Calculated properties

Formula  Space group  System  Theory  Remark  Result
LaAuZnGa2  I-4m2  on the lattice of LaCuZnGa2  r²SCAN  -  density of states N(E) averaged over approximately E<sub>F</sub> ± 0.2 eV 0.331 states/eV per atom
lithium strontium silver antimonide (LiSr<sub>2</sub>AgSb<sub>2</sub>)  P-6m2  -  r2SCAN+D4  -  electron band mass 0.31 m₀
MgCd<sub>3</sub>SeTe<sub>3</sub>  Pmm2  -1% [010] uniaxial strain  r²SCAN  -  calculated direct gap E<sub>g</sub>,dir 1.330 eV
C  Fd-3m  +1.2% biaxial strain in the (110) plane  r²SCAN  -  strain energy per atom 6.040 meV atom⁻¹; mean in-plane stress σ<sub>∥</sub> (positive = tensile) 14.47 GPa
BaAsF  Cmcm  -1% isotropic strain within the (001) plane  HSEsol+SOC  doubtful  density of states N(E) averaged over approximately E<sub>F</sub> ± 0.2 eV 0.150 states/eV per atom
AlBN2  P3m1  -  r²SCAN  -  calculated bandgap 4.88 eV
SrPb<sub>2</sub>Bi intermetallic  P4/mmm  +1.6% isotropic strain within the (110) plane  GGA-PBEsol  -  wavenumber of the lowest-lying optical phonon at the Brillouin zone centre (negative if imaginary) 28.62 1/cm
SrZn<sub>2</sub>AgGa intermetallic  I4mm  at the lattice parameters of SrZn<sub>2</sub>InGa  GGA-PBEsol  -  ρ<sub>0</sub> × λ (∥ c) 14.77 10⁻¹⁶ Ω m²